DFT results

Crystal  Space group  System  Method  Remark  Result
W  Im-3m, cubic  randomly distributed substitutional Sb on W sites, 3.0 per 100 lattice sites  r2SCAN on PBEsol geometries  -  electronic density of states at the Fermi energy, N(E$_F$) 0.38 states/(eV atom)
Ta$_{72}$Si$_{18}$N$_{10}$ (amorphous)  -  melt-quenched  LDA on PBEsol geometries  a learned potential made the glass  D(E$_F$) 0.58 states/(eV atom)
OsAl  Pm-3m  free-standing 1.21 nm diameter [110] nanowire, 36 atoms per repeat, as Al18Os18  RPBE on rescaled r2SCAN geometries  functionals differ widely on its moments  electronic density of states at the Fermi energy, N(E$_F$) 0.799 states/(eV atom)
Ru  P6$_3$/mmc, hexagonal  randomly distributed substitutional Co on Ru sites, 12.0 per 100 lattice sites, begun with parallel moments  r2SCAN on PBEsol geometries  this functional tends to overestimate metals' moments  electronic density of states at the Fermi energy, N(E$_F$) 0.85 states/(eV atom)
NiAl  Pm-3m  randomly placed Zn atoms on Al sites, 11.8 per 100 lattice sites, or 24% of the Al sites  LDA on PBEsol geometries  -  electronic density of states at the Fermi energy, N(E$_F$) 0.47 states/(eV atom)
NTi  Fm-3m, cubic  randomly distributed substitutional S on N sites, 2.9 per 100 lattice sites, or 6% of the N sites  LDA on PBEsol geometries  -  electronic density of states at the Fermi energy, N(E$_F$) 0.41 states/(eV atom)
Cu3Al  Pmmn  free-standing 0.49 nm diameter [010] nanowire, with the a axis shorter than b, 8 atoms per repeat, as Al2Cu6  RPBE on rescaled r2SCAN geometries  run without spin, though it may be magnetic  electronic density of states at the Fermi energy, N(E$_F$) 0.600 states/(eV atom)
ZrN  Fm-3m  free-standing 1.03 nm diameter [100] nanowire, 32 atoms per repeat, as Zr16N16  r2SCAN  -  electronic density of states at the Fermi energy, N(E$_F$) 0.511 states/(eV atom)